Computed values

formula  symmetry  method  shear elastic modulus [GPa]  Young's modulus (Y) [GPa]
HfTi₂TaN₄  Cmcm, no. 63  r2SCAN meta-GGA  175  439
Mg3CoO4  R-3m  r²SCAN+U  118  288
orthorhombic platinum monosilicide  -  r2SCAN meta-GGA  77  202
Sc₄As₃  I-43d, no. 220  r2SCAN meta-GGA  48  123